Compound & Space group & Method & Distance to the next valence band [eV] \\
\hline
monoclinic KAgRe$_2$O$_8$ & C2/m, no. 12 & DFT (r2SCAN) & 0.39 \\
orthorhombic Tl$_2$In$_2$TeSe$_3$ & Fmm2, no. 42 & r²SCAN+rVV10 & 0.86 \\
hexagonal KSrBO$_3$ & P6$_3$/mmc, no. 194 & DFT (r2SCAN) & 0.00 \\
trigonal RbTbCdBr$_6$ & P-31c, no. 163 & r²SCAN+rVV10 & 0.00 \\
C28H32N2O4S4 & P-1 & r²SCAN+rVV10 & 0.03 \\
tetragonal NaSr$_2$YF$_8$ & I-4m2, no. 119 & DFT (r2SCAN) & 0.04 \\
rhombohedral KAgAl$_2$Cl$_8$ & R-3, no. 148 & r²SCAN+rVV10 & 0.00 \\
tetragonal Tl$_2$HfI$_5$Cl & I4mm, no. 107 & r²SCAN+rVV10 & 0.00 \\